gas-phase reaction Ir(Me-amd)(CO)2 → Ir(CO)2 + Me-amd, Me-amd: N,N'-dimethylacetamidinate
functional: a collision-limit estimate on CCSD(T)//PBE0-D3(BJ) with Lindemann falloff
remark: not checked against measurements; spin-orbit coupling is treated only roughly; the program warned about an electronic state
upper bound on the rate constant as log10(k/s⁻¹), 300 °C, 100 Pa N2: -21.3

e + Si2H4 → H + Si2H3+ + 2e (dissociative ionization, gas phase), parent molecule: disilene
functional: B2GP-PLYP-D3(BJ)//ωB97X-D3(BJ)
remark: not checked against measurements
thermochemical threshold at 0 K: 10.76 eV

reaction 5 Zn(C2H5)2(g) + MoF5(g) → Mo(s) + 5 Zn(C2H5)F(g) + 5 C2H4(g) + 5/2 H2(g)
functional: ωB97M(2) with measured sublimation enthalpies
remark: the same calculation in ωB97M-V missed its lab check
reaction enthalpy ΔH at T = 298 K: 1.10 eV

isolated neutral Mg–Cl atom pair, lowest electronic state found, classical scattering by the repulsive part of the potential, Cl striking Mg at rest, by laboratory energy
functional: scalar-relativistic r2SCAN
remark: not checked against measurements
nuclear contribution to the stopping cross section at 246 eV: 340 eV Å²
nuclear contribution to the stopping cross section at 738 eV: 529 eV Å²
nuclear contribution to the stopping cross section at 2459 eV: 814 eV Å²
nuclear contribution to the stopping cross section at 7376 eV: 979 eV Å²